formula & symmetry & theory & remark & result & observed \\
\hline
monoclinic Au4Ag & C2/m, monoclinic & EAM (force field) & doubtful & elastic stiffness coefficient c44 46.96 GPa; Poisson's ratio (Hill) 0.408; longitudinal wave velocity of the polycrystalline aggregate 3.348 km s⁻¹; isotropic aggregate V_S 1.318 km s⁻¹; Debye temperature (elastic) 173.5 K & - \\
orthorhombic manganous fluoride (MnF2) & Pbcn, orthorhombic & r2SCAN meta-GGA & - & largest on-site spin moment 4.391 μB & MnF2 (rutile, P42/mnm): ordered moment 5 μB (for Mn) \\